B$_{6}$P (boron subphosphide) (space group R$\bar{3}$m, No. 166) was studied in r2SCAN, where its calculated widest band gap in the vicinity of the Fermi level equals 2.683 eV and its calculated energy separation between the highest filled and lowest empty states equals 2.683 eV. In the lab, it shows a band gap of 3.3 eV (300 K, indirect). Within r2SCAN, a (010)-oriented Sr$_{3}$P$_{4}$ surface (space group Fdd2, No. 43) (film thickness 12.9 Å) is found to have a surface energy of 0.6 J/m². A substitutional Bi impurity at the Ge site (BiGe) in GeSi$_{9}$ (space group R3m, No. 160) (site fraction 1/4) was studied in r2SCAN, where its cell length a equals 3.884 Å, its lattice constant c equals 47.43 Å, its mean distance between the dopant and its 4 nearest neighbours equals 2.620 Å and its relative change in volume per atom equals 1.481 %. A neutral Ti-on-Nb antisite (TiNb) in NbTaTiC$_{3}$ (space group P3m1, No. 156) (24-atom cell, chemical potentials of the pure elements) was studied in PBEsol, where its energy of formation equals -0.7 eV. Within LAK, a neutral Cd-site vacancy (VCd) in a sheet of CdF$_{2}$ (cadmium fluoride) (36 atoms/cell) is found to have a work function Φ of 9.3 eV. Within PBE+D3(BJ), Mo$_{3}$S$_{4}$SeTe (space group Cm, No. 8) is found to have an electron effective mass of 0.57 m_0. A neutral Mo-on-Re antisite in MoReS3Se (space group P3m1) (24-atom cell) was studied in PBE+D3(BJ) (remark: doubtful: the cells may differ in a second way, such as a distortion that only some of them made, so their differences needn't come from the stated change), where its mean outward NN displacement Δr around the defect equals 0.008 Å and its maximum atomic displacement in the host lattice equals 0.186 Å. Within PBE+D3(BJ), a two-dimensional structure of SnTiHf$_{2}$S$_{8}$ (space group P2/m, No. 10) (layer number N = 1) is found to have a formation enthalpy of -1.2 eV/atom.